Compound & System & Functional & Shortest adsorbate–surface O–Ti distance (O of the adsorbate, Ti of the surface) [Å] & Precursor Mo height above the top non-hydrogen atom of the undisturbed layer [Å] & Bader charge of the adsorbate [e] \\
\hline
bare TiN(100) & MoO2Cl2 adsorbed on a full inhibitor layer of acetic acid (bound by AcOH → C2H3O2* + ½ H2; 5.6 per nm²), less one molecule per cell,, 1.78 nm² cell & r2SCAN+rVV10 & 2.00 & -1.1 & -0.98 \\